compound, space group, theory, result
MnCPH6Cl3, P1, r²SCAN+rVV10, mean atoms-in-molecules (AIM) charge on Mn 1.41 e; mean atoms-in-molecules (AIM) charge on C -0.79 e; mean atoms-in-molecules (AIM) charge on P 2.70 e; mean atoms-in-molecules (AIM) charge on H -0.18 e; mean atoms-in-molecules (AIM) charge on Cl -0.74 e
Ca₄InGe, C2/c, DFT (r2SCAN), mean atoms-in-molecules (AIM) charge on Ca 1.26 e; mean atoms-in-molecules (AIM) charge on In -2.94 e; mean atoms-in-molecules (AIM) charge on Ge -2.11 e
Mn2Ni2GeSi, Pmc21, DFT (r2SCAN), mean atoms-in-molecules (AIM) charge on Mn 0.72 e; mean atoms-in-molecules (AIM) charge on Ni -0.46 e; mean atoms-in-molecules (AIM) charge on Ge -0.46 e; mean atoms-in-molecules (AIM) charge on Si -0.06 e
C₁₁H₁₃NO, P2₁, r²SCAN+rVV10, mean atoms-in-molecules (AIM) charge on C 0.17 e; mean atoms-in-molecules (AIM) charge on H 0.05 e; mean atoms-in-molecules (AIM) charge on O -1.26 e; mean atoms-in-molecules (AIM) charge on N -1.25 e
GaTiTaO6, P42nm, DFT (r2SCAN), mean atoms-in-molecules (AIM) charge on Ga 2.06 e; mean atoms-in-molecules (AIM) charge on Ti 2.39 e; mean atoms-in-molecules (AIM) charge on Ta 3.06 e; mean atoms-in-molecules (AIM) charge on O -1.25 e
TiPt4Zn3, Pmma, DFT (r2SCAN), mean atoms-in-molecules (AIM) charge on Ti 1.64 e; mean atoms-in-molecules (AIM) charge on Pt -0.86 e; mean atoms-in-molecules (AIM) charge on Zn 0.61 e
Rb2Np3ZrO12, R-3m, r²SCAN+U, mean atoms-in-molecules (AIM) charge on Rb 0.93 e; mean atoms-in-molecules (AIM) charge on Np 2.88 e; mean atoms-in-molecules (AIM) charge on Zr 2.72 e; mean atoms-in-molecules (AIM) charge on O -1.10 e
PdCd, P4/mmm, DFT (r2SCAN), mean atoms-in-molecules (AIM) charge on Pd -0.40 e; mean atoms-in-molecules (AIM) charge on Cd 0.40 e
CaAg₂TeS₄, Imma, DFT (r2SCAN), mean atoms-in-molecules (AIM) charge on Ag 0.50 e; mean atoms-in-molecules (AIM) charge on Ca 1.50 e; mean atoms-in-molecules (AIM) charge on Te 1.16 e; mean atoms-in-molecules (AIM) charge on S -0.92 e
PtHg4, Im-3m, DFT (r2SCAN), mean atoms-in-molecules (AIM) charge on Pt -0.40 e; mean atoms-in-molecules (AIM) charge on Hg 0.10 e
Sn₅As₄P, I4/mmm, DFT (r2SCAN), mean atoms-in-molecules (AIM) charge on Sn 0.78 e; mean atoms-in-molecules (AIM) charge on As -0.74 e; mean atoms-in-molecules (AIM) charge on P -0.92 e
BaCa₂Zn₂, P2₁/m, DFT (r2SCAN), mean atoms-in-molecules (AIM) charge on Ba 1.07 e; mean atoms-in-molecules (AIM) charge on Ca 1.17 e; mean atoms-in-molecules (AIM) charge on Zn -1.71 e
SrRh₂B₂, I4/mmm, DFT (r2SCAN), mean atoms-in-molecules (AIM) charge on Sr 1.43 e; mean atoms-in-molecules (AIM) charge on Rh -0.49 e; mean atoms-in-molecules (AIM) charge on B -0.22 e
CsCo₂As₂, I4/mmm, DFT (r2SCAN), mean atoms-in-molecules (AIM) charge on Cs 0.72 e; mean atoms-in-molecules (AIM) charge on Co 0.13 e; mean atoms-in-molecules (AIM) charge on As -0.49 e
TmNi₂P₂, I4/mmm, DFT (r2SCAN), mean atoms-in-molecules (AIM) charge on Tm 1.69 e; mean atoms-in-molecules (AIM) charge on Ni -0.06 e; mean atoms-in-molecules (AIM) charge on P -0.79 e
Zr₂CuGa₃, P6₃/mmc, DFT (r2SCAN), mean atoms-in-molecules (AIM) charge on Zr 1.13 e; mean atoms-in-molecules (AIM) charge on Cu -0.53 e; mean atoms-in-molecules (AIM) charge on Ga -0.58 e
Sr3CaNi2W2O12, P1, r²SCAN+U, mean atoms-in-molecules (AIM) charge on Sr 1.64 e; mean atoms-in-molecules (AIM) charge on Ca 1.64 e; mean atoms-in-molecules (AIM) charge on Ni 1.38 e; mean atoms-in-molecules (AIM) charge on W 3.16 e; mean atoms-in-molecules (AIM) charge on O -1.30 e
Sr₂Pd₃SnGe₄, P4̄m2, DFT (r2SCAN), mean atoms-in-molecules (AIM) charge on Sr 1.40 e; mean atoms-in-molecules (AIM) charge on Pd -0.74 e; mean atoms-in-molecules (AIM) charge on Sn 0.18 e; mean atoms-in-molecules (AIM) charge on Ge -0.19 e
Pr2O3, Ia-3, DFT (r2SCAN), mean atoms-in-molecules (AIM) charge on Pr 2.17 e; mean atoms-in-molecules (AIM) charge on O -1.45 e
K₂Na₂HgAs₂, R3̄m, r²SCAN+rVV10, mean atoms-in-molecules (AIM) charge on K 0.74 e; mean atoms-in-molecules (AIM) charge on Na 0.81 e; mean atoms-in-molecules (AIM) charge on Hg -0.37 e; mean atoms-in-molecules (AIM) charge on As -1.36 e
La₂Au₃Si, Fmmm, DFT (r2SCAN), mean atoms-in-molecules (AIM) charge on La 1.67 e; mean atoms-in-molecules (AIM) charge on Au -1.04 e; mean atoms-in-molecules (AIM) charge on Si -0.23 e
BaSrZn₅, Pnma, DFT (r2SCAN), mean atoms-in-molecules (AIM) charge on Ba 1.10 e; mean atoms-in-molecules (AIM) charge on Sr 1.29 e; mean atoms-in-molecules (AIM) charge on Zn -0.48 e
C₁₁H₈BrHgI₂N₃O, C2/m, r²SCAN+rVV10, mean atoms-in-molecules (AIM) charge on Hg 0.54 e; mean atoms-in-molecules (AIM) charge on C 0.38 e; mean atoms-in-molecules (AIM) charge on O -1.21 e; mean atoms-in-molecules (AIM) charge on N -1.31 e; mean atoms-in-molecules (AIM) charge on H 0.14 e; mean atoms-in-molecules (AIM) charge on I -0.29 e
Mg3Zr13, Amm2, DFT (r2SCAN), mean atoms-in-molecules (AIM) charge on Mg 1.29 e; mean atoms-in-molecules (AIM) charge on Zr -0.30 e